Relaxed structures from a DFT study of these cases:
- an O vacancy with 2 N in place of 2 O beside it near the interface of Al2O3 on GaN(0001)
- an O vacancy near the interface of Al2O3 on GaN(0001)

They can include metastable forms and reference structures, such as a clean host or a free molecule. Learned potentials proposed many of the starting structures, and made any amorphous part.

A periodic cell (Al52Ga75H4N77O76), relaxed in r2SCAN:
284
Lattice="11.4785 0 0 -0.4415 11.47 0 -0.3313 -0.3754 23.6772" pbc="T T T"
N 7.859 5.509 0.04
N 0.802 10.102 0.042
N 8.736 2.475 0.125
N 2.528 4.026 0.068
N 10.957 4.798 0.099
N 6.535 0.185 0.242
N 0.337 1.702 0.191
N 4.75 6.279 0.171
N 6.96 8.566 0.166
N 3.903 9.377 0.185
N 1.683 7.077 0.253
N 10.046 7.847 0.299
N 9.158 10.911 0.289
Ga 5.158 1.502 0.671
Ga 2.158 2.216 0.689
Ga 7.348 3.753 0.677
Ga 4.311 4.48 0.745
Ga 2.547 10.642 0.74
Ga 10.475 3.026 0.76
Ga 1.221 5.254 0.787
Ga 9.576 6.013 0.787
Ga 6.554 6.758 0.773
Ga 3.479 7.585 0.813
Ga 0.343 8.372 0.83
Ga 5.662 9.839 0.829
Ga 10.97 11.349 0.796
Ga 8.296 0.744 0.852
Ga 8.684 9.102 0.882
N 5.172 1.445 2.67
N 2.099 2.206 2.669
N 10.487 2.974 2.717
N 7.38 3.731 2.683
N 4.294 4.493 2.718
N 1.212 5.265 2.739
N 9.595 6.016 2.746
N 6.514 6.789 2.739
N 2.53 10.624 2.713
N 10.94 11.377 2.742
N 8.271 0.693 2.782
N 3.423 7.565 2.759
N 0.34 8.332 2.771
N 8.706 9.095 2.809
N 5.632 9.856 2.77
Ga 3.417 0.939 3.336
Ga 0.339 1.7 3.349
Ga 5.625 3.216 3.334
Ga 6.491 0.186 3.368
Ga 8.709 2.485 3.366
Ga 2.534 3.977 3.351
Ga 10.923 4.751 3.373
Ga 7.824 5.499 3.357
Ga 4.747 6.274 3.358
Ga 1.657 7.044 3.386
Ga 10.039 7.803 3.378
Ga 6.939 8.569 3.405
Ga 3.853 9.357 3.374
Ga 0.781 10.115 3.395
Ga 9.162 10.886 3.396
N 6.488 0.165 5.323
N 3.399 0.923 5.304
N 0.321 1.68 5.311
N 8.707 2.454 5.329
N 5.616 3.209 5.305
N 2.516 3.969 5.318
N 10.907 4.736 5.33
N 7.813 5.504 5.315
N 4.729 6.279 5.324
N 1.635 7.031 5.345
N 10.025 7.797 5.333
N 3.839 9.342 5.337
N 0.755 10.097 5.342
N 9.151 10.869 5.349
N 6.933 8.573 5.355
Ga 4.289 4.484 5.924
Ga 8.254 0.665 5.969
Ga 5.16 1.428 5.952
Ga 2.075 2.184 5.965
Ga 10.476 2.945 5.963
Ga 7.38 3.724 5.957
Ga 1.189 5.238 5.962
Ga 9.575 6.011 5.955
Ga 6.502 6.782 5.957
Ga 3.401 7.552 5.952
Ga 0.303 8.312 5.966
Ga 8.708 9.079 5.976
Ga 5.608 9.857 5.967
Ga 2.512 10.618 5.967
Ga 10.915 11.373 5.984
N 11.355 -0.123 7.941
N 8.24 0.636 7.928
N 5.14 1.414 7.905
N 2.06 2.172 7.932
N 10.475 2.916 7.919
N 7.38 3.715 7.915
N 4.285 4.486 7.882
N 1.164 5.22 7.934
N 9.552 5.998 7.904
N 6.496 6.79 7.915
N 3.378 7.547 7.93
N 0.283 8.297 7.921
N 8.704 9.066 7.929
N 5.591 9.856 7.927
N 2.488 10.607 7.923
Ga 8.704 2.415 8.542
Ga 5.605 3.192 8.505
Ga 2.53 3.954 8.521
Ga 4.737 6.268 8.485
Ga 1.585 7.017 8.505
Ga 3.823 9.361 8.523
Ga 6.468 0.17 8.596
Ga 3.385 0.906 8.583
Ga 0.302 1.641 8.611
Ga 10.839 4.713 8.55
Ga 7.8 5.504 8.579
Ga 10.002 7.762 8.577
Ga 6.929 8.588 8.552
Ga 0.739 10.061 8.603
Ga 9.146 10.849 8.584
N 5.6 3.195 10.434
N 3.357 0.883 10.545
N 8.709 2.396 10.478
N 2.564 3.954 10.479
N 10.795 4.702 10.502
N 7.747 5.505 10.549
N 4.713 6.304 10.469
N 1.585 6.983 10.508
N 9.992 7.718 10.519
N 6.917 8.619 10.491
N 3.787 9.341 10.506
N 9.159 10.84 10.528
N 6.418 0.191 10.565
N 0.298 1.598 10.601
N 0.748 9.989 10.561
Ga 3.348 7.545 10.792
Ga 7.373 3.672 11.04
Ga 1.143 5.157 10.963
Ga 10.444 2.896 11.146
Ga 4.342 4.497 11.057
Ga 8.71 9.067 11.122
Ga 8.237 0.625 11.206
Ga 5.082 1.485 11.198
Ga 2.068 2.182 11.151
Ga 6.46 6.837 11.159
Ga 0.244 8.219 11.233
Ga 5.575 9.859 11.154
Ga 2.462 10.584 11.233
Ga 9.493 5.989 11.297
Ga -0.572 11.238 11.291
H 8.276 0.529 12.738
O 0.88 4.975 12.744
O 7.381 3.23 12.848
O 5.006 4.738 12.807
O 6.455 7.362 12.93
O 8.974 8.891 12.935
O 5.151 9.846 12.945
O 4.684 1.984 13.003
O 1.876 2.454 12.967
O 10.441 2.931 13.083
O 9.004 6.077 13.144
O 0.127 7.82 13.074
O -0.322 10.659 13.071
O 2.488 10.785 13.11
Al 5.744 3.258 13.706
Al 8.09 7.585 13.74
Al 0.569 3.559 13.788
Al 0.864 6.374 13.847
Al 8.806 2.858 13.893
Al 4.162 5.574 14.125
Al 5.369 8.407 14.111
Al 10.507 9.107 14.074
Al 4.071 10.93 14.06
Al 1.041 10.985 14.277
Al 3.008 2.349 14.354
N 2.531 6.296 14.426
O 8.737 1.304 14.77
O 4.178 3.783 14.913
O -0.203 5.277 14.893
O 6.997 8.624 14.942
O 5.686 0.436 14.978
Al 9.412 5.717 14.959
O 3.282 0.734 15.146
O 9.654 7.624 15.078
O 4.234 9.482 15.107
O 0.529 0.712 15.217
O 6.679 2.957 15.224
O 8.997 4.002 15.156
O 0.672 9.478 15.179
O 9.454 10.254 15.184
O 1.52 3.069 15.263
N 4.96 6.819 15.255
Al 10.242 0.49 15.402
Al 7.138 1.133 15.604
O 7.567 5.951 15.584
Al 8.069 9.587 16.033
Al 3.196 6.751 16.065
Al 6.549 7.288 16.249
Al 7.493 4.236 16.257
Al 4.629 0.897 16.489
Al 0.75 2.083 16.604
O 7.352 11.059 16.626
Al 4.356 4.068 16.703
Al 0.012 5.339 16.681
O 10.436 1.614 16.77
Al 0.903 8.814 16.841
Al 4.093 9.268 16.818
O 9.74 5.785 16.939
O 0.395 7.043 16.917
O 2.68 8.224 16.88
Al 9.811 7.596 17.059
O 8.058 8.177 17.117
O 6.257 1.453 17.2
O 3.902 2.438 17.214
O 5.955 4.57 17.35
O 3.224 5.348 17.295
O 10.634 9.149 17.407
O 0.265 3.765 17.454
O 5.414 8.198 17.453
O 4.043 10.876 17.538
O 8.502 3.83 17.762
Al 9.554 2.48 17.995
Al 7.207 0.364 18.107
O 1.615 1.46 18.096
O 1.542 9.834 18.425
Al 9.086 5.386 18.67
O 8.559 1.207 18.752
Al 3.316 2.349 18.899
O 9.736 7.215 18.981
Al 1.595 -0.012 19.143
Al 5.097 7.733 19.125
Al 10.311 9.442 19.095
Al 5.914 4.66 19.18
Al 0.379 3.555 19.32
O 2.214 3.743 19.321
Al 2.93 5.413 19.259
O 5.959 10.847 19.316
O -0.582 11.138 19.314
O 10.619 2.288 19.422
O 4.664 6.046 19.378
O 1.656 6.687 19.428
Al 4.147 10.726 19.428
O 10.725 4.989 19.458
O 3.769 8.883 19.453
O 8.724 10.194 19.452
O 3.418 0.649 19.619
O 4.856 3.27 19.644
Al 1.944 8.492 19.615
Al 9.925 0.601 19.717
O 7.554 5.233 19.697
Al -0.193 6.718 19.814
Al 7.154 9.719 19.913
O 6.535 8.129 19.99
O 0.101 8.566 20.074
O 1.61 -0.271 21.135
O 0.571 3.656 21.276
O 3.05 5.193 21.285
O 9.37 0.697 21.439
O 6.742 2.099 21.353
O 3.999 10.664 21.36
Al 5.247 2.961 21.523
O 5.811 4.797 21.523
O 2.044 8.659 21.456
O 3.43 2.325 21.568
O 8.971 3.878 21.577
Al 7.611 5.156 21.632
O 10.802 6.354 21.56
Al 3.167 0.498 21.678
O 8.035 6.94 21.744
O 4.837 7.663 21.74
O 7.256 9.793 21.683
Al 2.262 3.692 21.839
O 10.047 9.293 21.779
Al 0.491 9.612 21.755
Al 8.35 2.169 21.919
Al 10.629 4.542 21.871
Al 6.646 8.093 21.91
Al 4.478 5.917 21.981
Al 3.663 9.024 22
Al 9.644 7.554 22.146
Al 8.791 10.518 22.14
H -0.018 1.303 22.847
H 6.238 -0.224 22.898
H 1.35 6.729 22.909
N 3.091 0.532 23.658
N 5.264 2.881 23.658

A periodic cell (Al52Ga75H4N77O76, charge +3, net moment 1 μB), relaxed in r2SCAN:
284
Lattice="11.4785 0 0 -0.4415 11.47 0 -0.3313 -0.3754 23.6772" pbc="T T T"
N 5.589 3.24 0.005
N 8.735 2.457 0.13
N 2.525 4.023 0.107
N 10.953 4.795 0.079
N 7.848 5.495 0.058
N 6.945 8.55 0.14
N 0.795 10.093 0.062
N 6.529 0.165 0.237
N 0.335 1.691 0.196
N 4.734 6.278 0.185
N 3.878 9.352 0.177
N 1.667 7.067 0.261
N 10.03 7.837 0.301
N 9.148 10.892 0.282
Ga 5.154 1.482 0.69
Ga 2.154 2.204 0.711
Ga 7.348 3.732 0.7
Ga 10.476 3.022 0.755
Ga 4.309 4.473 0.773
Ga 1.204 5.247 0.804
Ga 9.579 5.997 0.794
Ga 6.542 6.751 0.785
Ga 3.457 7.57 0.838
Ga 0.328 8.358 0.845
Ga 5.647 9.82 0.819
Ga 2.54 10.629 0.762
Ga 10.957 11.344 0.808
Ga 8.29 0.727 0.855
Ga 8.666 9.087 0.886
N 5.178 1.424 2.679
N 2.107 2.189 2.683
N 10.496 2.963 2.715
N 7.388 3.716 2.694
N 4.302 4.479 2.733
N 6.52 6.772 2.743
N 2.535 10.603 2.722
N 10.945 11.359 2.749
N 8.277 0.673 2.783
N 1.216 5.251 2.751
N 9.603 5.999 2.752
N 3.425 7.546 2.773
N 0.342 8.315 2.781
N 8.706 9.074 2.811
N 5.634 9.832 2.76
Ga 5.633 3.195 3.347
Ga 6.5 0.158 3.372
Ga 3.424 0.916 3.35
Ga 0.344 1.684 3.357
Ga 8.726 2.465 3.369
Ga 2.541 3.962 3.368
Ga 10.933 4.732 3.392
Ga 7.835 5.484 3.372
Ga 4.756 6.257 3.378
Ga 1.661 7.026 3.407
Ga 10.045 7.784 3.394
Ga 6.944 8.549 3.419
Ga 3.862 9.335 3.389
Ga 0.788 10.094 3.41
Ga 9.17 10.863 3.402
N 6.506 0.134 5.322
N 3.412 0.896 5.308
N 0.333 1.662 5.315
N 8.732 2.434 5.325
N 5.631 3.189 5.309
N 2.533 3.955 5.331
N 10.93 4.719 5.346
N 7.833 5.489 5.329
N 4.75 6.259 5.335
N 10.045 7.776 5.349
N 3.857 9.318 5.34
N 9.171 10.841 5.349
N 1.654 7.012 5.358
N 6.948 8.548 5.366
N 0.774 10.073 5.354
Ga 5.174 1.405 5.946
Ga 4.306 4.471 5.945
Ga 8.274 0.646 5.959
Ga 2.09 2.166 5.964
Ga 10.495 2.933 5.982
Ga 7.398 3.703 5.952
Ga 1.21 5.229 5.995
Ga 9.597 5.992 5.977
Ga 6.512 6.761 5.988
Ga 3.42 7.533 5.977
Ga 0.327 8.289 5.994
Ga 8.723 9.057 5.988
Ga 5.617 9.829 5.985
Ga 2.534 10.589 5.987
Ga 10.933 11.355 5.989
N 8.277 0.613 7.906
N 5.169 1.381 7.889
N 2.088 2.144 7.918
N 10.508 2.907 7.941
N 7.41 3.683 7.899
N 4.314 4.468 7.901
N 9.594 5.972 7.93
N 3.417 7.521 7.934
N 0.327 8.265 7.947
N 8.731 9.039 7.943
N 5.61 9.813 7.94
N 2.528 10.565 7.939
N -0.534 11.327 7.941
N 1.207 5.214 7.966
N 6.517 6.758 7.953
Ga 8.729 2.386 8.537
Ga 5.638 3.158 8.482
Ga 2.558 3.918 8.522
Ga 4.74 6.254 8.548
Ga 6.509 0.133 8.559
Ga 3.413 0.875 8.566
Ga 0.341 1.62 8.611
Ga 10.898 4.699 8.587
Ga 7.838 5.457 8.565
Ga 1.662 7.011 8.581
Ga 10.044 7.743 8.588
Ga 6.957 8.564 8.56
Ga 3.846 9.299 8.592
Ga 0.773 10.039 8.605
Ga 9.177 10.83 8.576
N 5.64 3.137 10.404
N 6.492 0.147 10.504
N 3.392 0.865 10.516
N 8.727 2.364 10.466
N 2.594 3.898 10.476
N 7.808 5.444 10.539
N 4.739 6.268 10.536
N 10.033 7.712 10.539
N 6.949 8.594 10.534
N 9.194 10.824 10.515
N 0.342 1.584 10.601
N 10.88 4.688 10.569
N 1.672 6.988 10.563
N 3.826 9.294 10.561
N 0.778 9.983 10.562
Ga 4.371 4.42 11.003
Ga 1.236 5.16 10.989
Ga 6.535 6.793 11.029
Ga 5.154 1.405 11.111
Ga 10.454 2.857 11.114
Ga 7.384 3.617 11.066
Ga 8.75 9.065 11.111
Ga 5.59 9.868 11.141
Ga 8.27 0.599 11.214
Ga 2.112 2.144 11.178
Ga 3.411 7.537 11.219
Ga 0.301 8.211 11.215
Ga 2.501 10.573 11.21
Ga 9.543 5.971 11.269
Ga -0.541 11.238 11.253
H 8.297 0.451 12.745
O 5.084 4.498 12.788
O 1.319 5.05 12.818
O 7.361 3.14 12.862
O 4.876 1.61 12.963
O 1.875 2.426 13.031
O 10.418 2.897 13.021
O 6.373 7.112 12.967
O 8.908 8.916 12.952
O 5.185 10.058 12.955
O 9.027 6.131 13.101
O 0.242 7.873 13.113
O -0.339 10.712 13.064
O 2.481 10.903 13.063
N 3.287 7.012 13.22
Al 4.939 6.092 13.387
Al 0.554 3.599 13.656
Al 1.432 6.613 13.66
Al 8.066 7.559 13.741
Al 5.694 3.053 13.763
Al 4.508 -0.11 13.938
Al 8.796 2.982 13.905
Al 10.51 9.19 14.006
Al 5.139 8.808 14.185
Al 1.074 11.122 14.207
Al 2.846 2.443 14.542
O -0.318 4.817 14.562
N 4.187 7.166 14.647
O 8.747 1.436 14.811
Al 9.718 5.752 14.796
O 4.206 3.525 14.927
O 9.48 7.664 15.043
O 6.822 8.685 14.973
O 5.692 0.565 15.088
O 8.786 4.275 15.076
O 0.544 0.834 15.182
O 3.226 0.806 15.154
O 0.693 9.642 15.164
O 4.087 9.805 15.163
O 9.495 10.334 15.181
Al 10.254 0.601 15.338
O 6.685 3.014 15.288
O 1.439 3.244 15.363
O 1.522 6.245 15.411
Al 7.147 1.266 15.692
O 7.203 6.098 15.817
Al 8.036 9.761 15.916
Al 3.03 6.706 16.13
Al 0.408 4.944 16.166
Al 7.425 4.361 16.279
Al 4.625 0.934 16.544
Al 6.702 7.583 16.465
O 10.453 5.994 16.563
O 7.344 11.166 16.626
Al 0.727 2.074 16.672
Al 4.396 3.98 16.659
O 10.432 1.6 16.792
Al 0.987 9.225 16.822
Al 3.951 9.354 16.825
O 2.529 8.259 16.868
Al 9.7 7.522 16.985
O 8.1 8.436 17.133
O 3.329 5.335 17.207
O 6.232 1.518 17.299
O 3.853 2.421 17.277
O 5.21 8.062 17.307
O 5.937 4.464 17.428
O 10.823 8.846 17.386
O 0.245 3.724 17.485
O 4.003 10.918 17.603
O 8.655 4.015 17.687
Al 9.606 2.561 17.983
O 1.599 1.476 18.144
Al 7.204 0.422 18.154
O 1.518 9.943 18.427
O 8.555 1.303 18.746
O 9.614 6.975 18.802
Al 9.026 5.262 18.916
Al 3.334 2.367 18.969
Al 10.361 9.511 18.991
Al 5.01 7.7 19.11
O -0.151 -0.295 19.228
Al 1.591 0.065 19.229
Al 5.85 4.605 19.226
Al 0.398 3.535 19.343
O 2.213 3.763 19.307
O 1.579 6.672 19.28
O 8.74 10.169 19.327
O 5.97 10.823 19.307
O 10.627 2.289 19.433
Al 2.891 5.407 19.359
O 4.61 6.018 19.387
O 3.705 8.877 19.361
Al 4.144 10.739 19.466
O 10.681 4.904 19.6
Al 1.867 8.488 19.57
Al 9.91 0.634 19.691
O 3.398 0.661 19.682
O 4.823 3.237 19.72
O 7.479 5.122 19.787
Al -0.272 6.674 19.766
Al 7.183 9.675 19.844
O 6.509 8.099 19.854
O 0.013 8.503 19.946
O 1.561 -0.261 21.148
O 0.586 3.621 21.296
O 2.984 5.229 21.3
O 9.348 0.665 21.407
O 6.722 2.076 21.379
O 1.98 8.658 21.396
O 3.962 10.625 21.354
O 10.779 6.38 21.532
O 3.4 2.328 21.61
Al 5.231 2.938 21.594
O 8.951 3.859 21.592
O 5.753 4.782 21.577
O 7.296 9.728 21.609
Al 3.147 0.497 21.708
Al 7.563 5.115 21.718
O 8.016 6.918 21.711
O 4.811 7.663 21.678
Al 10.624 4.534 21.829
O 10.065 9.289 21.762
Al 0.462 9.63 21.813
Al 8.337 2.147 21.926
Al 2.246 3.691 21.9
Al 6.629 8.07 21.886
Al 4.442 5.917 22.007
Al 3.609 8.997 22.004
Al 8.789 10.5 22.138
Al 9.621 7.551 22.157
H 6.227 -0.226 22.892
H -0.008 1.296 22.851
H 1.329 6.712 22.917
N 3.085 0.513 23.67

A periodic cell (Al52Ga75H4N77O76, charge +1, net moment 1 μB), relaxed in r2SCAN:
284
Lattice="11.4785 0 0 -0.4415 11.47 0 -0.3313 -0.3754 23.6772" pbc="T T T"
N 8.735 2.458 0.125
N 2.529 4.027 0.084
N 10.953 4.798 0.079
N 7.852 5.497 0.058
N 6.95 8.558 0.144
N 0.795 10.106 0.065
N 6.53 0.172 0.236
N 0.334 1.698 0.195
N 4.734 6.282 0.181
N 3.88 9.363 0.171
N 1.667 7.073 0.256
N 10.037 7.844 0.301
N 9.154 10.9 0.291
Ga 5.155 1.488 0.688
Ga 2.152 2.214 0.706
Ga 7.349 3.735 0.701
Ga 10.474 3.026 0.759
Ga 4.31 4.476 0.764
Ga 1.209 5.249 0.795
Ga 9.58 6.003 0.795
Ga 6.543 6.755 0.783
Ga 3.46 7.578 0.831
Ga 0.333 8.366 0.848
Ga 5.647 9.826 0.819
Ga 2.544 10.638 0.761
Ga 10.961 11.353 0.819
Ga 8.289 0.731 0.861
Ga 8.671 9.091 0.889
N 5.172 1.431 2.674
N 2.099 2.196 2.676
N 10.487 2.968 2.714
N 7.382 3.72 2.691
N 4.296 4.483 2.723
N 1.209 5.256 2.741
N 9.596 6.006 2.749
N 6.515 6.779 2.739
N 2.529 10.613 2.717
N 8.27 0.681 2.786
N 3.419 7.554 2.765
N 0.335 8.324 2.779
N 8.7 9.082 2.81
N 5.628 9.841 2.758
N 10.938 11.369 2.753
Ga 3.417 0.927 3.347
Ga 5.625 3.204 3.343
Ga 6.49 0.167 3.373
Ga 0.336 1.695 3.359
Ga 8.715 2.474 3.374
Ga 2.533 3.97 3.359
Ga 10.923 4.741 3.386
Ga 7.825 5.491 3.369
Ga 4.747 6.264 3.367
Ga 1.653 7.033 3.398
Ga 10.035 7.792 3.392
Ga 6.935 8.557 3.414
Ga 3.853 9.346 3.382
Ga 0.782 10.105 3.407
Ga 9.161 10.871 3.405
N 6.493 0.143 5.324
N 3.402 0.904 5.306
N 0.32 1.67 5.316
N 8.717 2.442 5.331
N 5.621 3.195 5.304
N 2.521 3.958 5.32
N 10.912 4.724 5.34
N 7.82 5.494 5.326
N 4.737 6.264 5.322
N 1.638 7.017 5.347
N 10.027 7.781 5.344
N 3.844 9.327 5.332
N 0.762 10.083 5.348
N 6.935 8.556 5.361
N 9.158 10.849 5.352
Ga 5.165 1.413 5.947
Ga 4.295 4.473 5.93
Ga 8.262 0.651 5.96
Ga 2.08 2.17 5.96
Ga 10.483 2.938 5.98
Ga 7.384 3.709 5.956
Ga 1.196 5.228 5.976
Ga 9.583 5.996 5.974
Ga 6.501 6.766 5.974
Ga 3.408 7.538 5.955
Ga 0.31 8.298 5.975
Ga 8.71 9.062 5.985
Ga 5.606 9.834 5.978
Ga 2.523 10.596 5.98
Ga 10.922 11.36 5.985
N 8.258 0.623 7.911
N 5.152 1.395 7.895
N 2.07 2.148 7.918
N 10.487 2.914 7.945
N 7.387 3.696 7.91
N 4.295 4.471 7.882
N 1.182 5.207 7.945
N 9.569 5.978 7.931
N 6.497 6.768 7.936
N 3.393 7.528 7.907
N 0.295 8.281 7.924
N 8.709 9.047 7.943
N 5.591 9.822 7.936
N 2.507 10.574 7.934
N 10.925 11.335 7.94
Ga 8.706 2.4 8.537
Ga 5.611 3.175 8.496
Ga 2.545 3.926 8.51
Ga 4.717 6.259 8.518
Ga 1.625 7.015 8.525
Ga 6.486 0.142 8.556
Ga 3.395 0.883 8.565
Ga 0.322 1.626 8.607
Ga 10.874 4.709 8.583
Ga 7.806 5.478 8.574
Ga 10.021 7.751 8.582
Ga 6.932 8.567 8.557
Ga 3.823 9.304 8.573
Ga 0.751 10.045 8.598
Ga 9.158 10.839 8.573
N 5.611 3.162 10.429
N 6.463 0.155 10.504
N 3.376 0.869 10.521
N 8.706 2.382 10.472
N 2.584 3.905 10.462
N 4.705 6.274 10.478
N 1.603 6.986 10.471
N 10.004 7.716 10.536
N 6.923 8.596 10.53
N 3.796 9.29 10.54
N 9.174 10.834 10.518
N 0.322 1.586 10.602
N 10.849 4.701 10.579
N 7.761 5.475 10.555
N 0.755 9.985 10.562
Ga 4.351 4.462 11.041
Ga 1.219 5.173 10.953
Ga 5.134 1.421 11.125
Ga 10.442 2.866 11.108
Ga 7.364 3.641 11.066
Ga 6.458 6.811 11.074
Ga 3.341 7.513 11.136
Ga 8.725 9.069 11.103
Ga 5.562 9.865 11.127
Ga 8.246 0.606 11.2
Ga 2.096 2.155 11.168
Ga 0.28 8.203 11.204
Ga 2.484 10.57 11.203
Ga 9.498 5.987 11.285
Ga -0.558 11.235 11.268
H 8.272 0.488 12.731
O 5.047 4.601 12.84
O 1.412 5.034 12.777
O 7.355 3.184 12.87
O 8.921 8.923 12.936
O 5.2 10.032 12.946
O 4.876 1.642 12.98
O 1.862 2.421 13.021
O 10.431 2.927 13.026
N 3.189 6.98 13.004
O 6.249 7.221 12.993
O 8.935 6.123 13.125
O 0.237 7.86 13.101
O -0.341 10.702 13.087
O 2.485 10.881 13.066
Al 0.554 3.649 13.637
Al 4.805 6.165 13.596
Al 1.372 6.568 13.693
Al 5.679 3.112 13.758
Al 8.074 7.602 13.768
Al 4.524 -0.194 13.938
Al 8.802 2.929 13.884
Al 10.504 9.155 14.031
Al 5.268 8.709 14.146
Al 1.08 11.103 14.226
Al 2.835 2.423 14.524
O -0.247 5.033 14.467
O 8.734 1.378 14.78
Al 9.651 5.75 14.833
O 4.184 3.511 14.947
O 6.932 8.691 14.917
O 9.577 7.694 15.016
O 5.677 0.517 15.097
O 8.935 4.14 15.114
O 4.134 9.685 15.102
O 0.538 0.816 15.197
O 3.212 0.784 15.157
N 4.803 6.959 15.243
O 0.734 9.621 15.183
O 9.498 10.303 15.23
Al 10.245 0.565 15.347
O 6.698 3.014 15.279
O 1.388 3.258 15.317
O 1.678 6.212 15.438
Al 7.14 1.231 15.672
O 7.554 6.086 15.802
Al 8.039 9.694 15.982
Al 0.437 4.978 16.143
Al 3.198 6.66 16.205
Al 7.51 4.337 16.259
Al 6.49 7.414 16.286
Al 4.612 0.914 16.542
O 10.455 5.971 16.582
O 7.342 11.14 16.63
Al 0.709 2.076 16.659
Al 4.426 3.969 16.672
O 10.411 1.613 16.776
Al 1.029 9.165 16.832
Al 4.036 9.312 16.792
O 2.602 8.226 16.892
Al 9.652 7.502 16.971
O 8.035 8.329 17.107
O 6.237 1.506 17.285
O 3.872 2.409 17.287
O 3.316 5.262 17.333
O 5.978 4.534 17.384
O 10.842 8.796 17.384
O 0.29 3.738 17.468
O 5.334 8.221 17.468
O 4.005 10.885 17.578
O 8.658 3.992 17.712
Al 9.587 2.533 17.992
Al 7.198 0.399 18.144
O 1.592 1.456 18.113
O 1.532 9.912 18.436
O 8.552 1.274 18.754
O 9.626 6.977 18.82
Al 9.039 5.27 18.909
Al 3.357 2.368 18.98
Al 10.371 9.477 18.975
Al 1.598 0.05 19.203
Al 5.872 4.646 19.204
Al 5.05 7.74 19.168
O -0.585 11.15 19.211
Al 0.402 3.529 19.329
O 2.217 3.732 19.346
Al 2.921 5.388 19.295
O 1.592 6.661 19.286
O 8.751 10.151 19.316
O 5.97 10.816 19.315
O 10.636 2.271 19.416
O 4.643 6.047 19.396
O 3.706 8.875 19.458
Al 4.142 10.722 19.458
O 10.691 4.895 19.59
Al 1.877 8.473 19.595
Al 9.921 0.608 19.684
O 3.405 0.654 19.657
O 4.848 3.268 19.693
O 7.496 5.134 19.788
Al -0.259 6.665 19.763
Al 7.195 9.676 19.855
O 6.535 8.1 19.955
O 0.02 8.492 19.958
O 1.567 -0.256 21.136
O 0.579 3.61 21.297
O 3.002 5.226 21.282
O 9.366 0.666 21.403
O 6.732 2.081 21.365
O 1.969 8.657 21.423
O 3.964 10.644 21.363
O 10.787 6.37 21.531
O 3.42 2.329 21.581
Al 5.248 2.953 21.59
O 8.957 3.858 21.589
O 5.766 4.789 21.582
O 7.31 9.755 21.624
Al 3.152 0.501 21.707
Al 7.573 5.123 21.724
O 8.034 6.919 21.732
O 4.813 7.666 21.703
Al 10.629 4.53 21.835
O 10.073 9.295 21.768
Al 0.465 9.639 21.819
Al 8.344 2.147 21.924
Al 2.253 3.694 21.869
Al 6.644 8.082 21.895
Al 4.446 5.921 22.002
Al 3.612 9.005 21.992
Al 9.638 7.551 22.159
Al 8.803 10.508 22.152
H 6.232 -0.222 22.892
H -0.013 1.303 22.851
H 1.33 6.724 22.912
N 3.083 0.525 23.664
N 5.261 2.869 23.672
